Simulation summary

rhombohedral ScBiSbInO$_6$ in #146, under 6 GPa pressure by r²SCAN → volume 13.5 Å³/atom